- Mo(110) surface with a 1/2 ML (2×1) oxygen overlayer in threefold sites, Cl atom (bonded to Mo; one of 3 alike) of intact adsorbed MoOCl4, coverage 0.89 per nm²: r²SCAN+rVV10 (remark: partly dissociated, with a bond stretched by over 18%; at best metastable, as a reacted form is lower) d_Cl-Mo 2.26 Å, height along the surface normal, measured from the adsorbate-free slab's topmost heavy atom 3.2 Å
- aminated m-HfO2(001) with 3.8 bridging NH2/nm² and 3.8 bridging OH/nm², Cl atom (bonded to Mo) of intact adsorbed MoO2Cl2, coverage 0.95 per nm²: r²SCAN+rVV10 (remark: the surface is metastable, as it has a lower form) d_Cl-Mo 2.29 Å, height along the surface normal, measured from the adsorbate-free slab's topmost heavy atom 3.2 Å